With r2SCAN meta-GGA, we obtain for PdAu2Al2 in Cmc21 a ρλ product along the least favorable axis of 19.3 ×10⁻¹⁶ Ω m².
Calculations on ThMn12-type ZrFe₁₂ in I4/mmm, No. 139 with r2SCAN meta-GGA yield a ρλ product along the least favorable axis of 17.4 ×10⁻¹⁶ Ω m² and a spin polarisation of the current of 65 %.
Calculations on the Sr-Co-Ga compound SrCoGa in P4/nmm, No. 129 with r2SCAN+rVV10 yield a ρλ product along the least favorable axis of 36.0 ×10⁻¹⁶ Ω m².
Calculations on the Sc-Mg-Pd compound Sc₂MgPd in P4/mmm, No. 123 with r2SCAN meta-GGA yield a ρλ product along the least favorable axis of 16.2 ×10⁻¹⁶ Ω m².
Calculations on the Sc-Mg-In compound ScMgIn in P6̄2m, No. 189 with r2SCAN meta-GGA yield a ρλ product along the least favorable axis of 88.6 ×10⁻¹⁶ Ω m².
With r2SCAN meta-GGA, we obtain for the palladium indium sulfide Pd₇InS₂ in I4/mmm, No. 139 a ρλ product along the least favorable axis of 22.3 ×10⁻¹⁶ Ω m².
With r2SCAN meta-GGA, we obtain for Rh2Pt6Cu in C2/m a ρλ product along the least favorable axis of 10.8 ×10⁻¹⁶ Ω m² and a spin polarisation of the current of 12 %.
With r2SCAN meta-GGA, we obtain for the strontium nickel iridium silicide Sr₂NiIr₃Si₄ in P4̄m2, No. 115 a ρλ product along the least favorable axis of 47.3 ×10⁻¹⁶ Ω m² and a spin polarisation of the current of 6 %.
Calculations on the Ca-Au-Zn compound Ca₃Au₂Zn₉ in Immm, No. 71 with r2SCAN meta-GGA yield a ρλ product along the least favorable axis of 20.0 ×10⁻¹⁶ Ω m².
With r2SCAN meta-GGA, we obtain for the lanthanum cobalt ruthenium silicide La₂CoRuSi₂ in P4̄m2, No. 115 a ρλ product along the least favorable axis of 32.0 ×10⁻¹⁶ Ω m².
Calculations on Th2NbB6C3 in P6/mmm with r2SCAN meta-GGA yield a ρλ product along the least favorable axis of 27.1 ×10⁻¹⁶ Ω m².
Calculations on the Fe-Co-Pt compound Fe₂CoPt₅ in Pbam, No. 55 with r2SCAN meta-GGA yield a ρλ product along the least favorable axis of 17.0 ×10⁻¹⁶ Ω m² and a spin polarisation of the current of 47 %.
With r2SCAN meta-GGA, we obtain for the Tm-Ir compound Tm₃Ir in Pnma, No. 62 a ρλ product along the least favorable axis of 31.4 ×10⁻¹⁶ Ω m².
With r2SCAN meta-GGA, we obtain for the Zr-Pt-Al compound Zr₃PtAl₃ in Cmcm, No. 63 a ρλ product along the least favorable axis of 46.0 ×10⁻¹⁶ Ω m².
With r2SCAN+rVV10, we obtain for the sodium tin telluride Na₂Sn₃Te₆ in C2/m, No. 12 a ρλ product along the least favorable axis of 72.0 ×10⁻¹⁶ Ω m².
Calculations on the barium palladium silicide Ba₂PdSi in Amm2, No. 38 with r2SCAN meta-GGA yield a ρλ product along the least favorable axis of 119 ×10⁻¹⁶ Ω m².
With r2SCAN meta-GGA, we obtain for the Ca-Ag-Au compound Ca₂AgAu₂ in P4/mbm, No. 127 a ρλ product along the least favorable axis of 21.5 ×10⁻¹⁶ Ω m².
Calculations on Y₆As₅Te in C2/m, No. 12 with r2SCAN+rVV10 yield a ρλ product along the least favorable axis of 39.1 ×10⁻¹⁶ Ω m².
With r2SCAN meta-GGA, we obtain for the Nb-Co-Ru compound NbCoRu₂ in P4/mmm, No. 123 a ρλ product along the least favorable axis of 8.65 ×10⁻¹⁶ Ω m².
With r2SCAN meta-GGA, we obtain for RhIn3 in Cmcm a ρλ product along the least favorable axis of 23.0 ×10⁻¹⁶ Ω m².
Calculations on the Zr-Al-Sn compound Zr₅AlSn₂ in I4/mcm, No. 140 with r2SCAN meta-GGA yield a ρλ product along the least favorable axis of 33.7 ×10⁻¹⁶ Ω m² and a spin polarisation of the current of 10 %.
Calculations on the manganese selenide Mn₃Se₄ in P1̄, No. 2 with r2SCAN meta-GGA yield a ρλ product along the least favorable axis of 320 ×10⁻¹⁶ Ω m².
Calculations on W2FePt in P4/mmm with r2SCAN meta-GGA yield a ρλ product along the least favorable axis of 15.5 ×10⁻¹⁶ Ω m².
With r2SCAN meta-GGA, we obtain for the Ti-Au-Zn compound Ti₂Au₃Zn in P3̄m1, No. 164 a ρλ product along the least favorable axis of 22.3 ×10⁻¹⁶ Ω m² and a spin polarisation of the current of -20 %.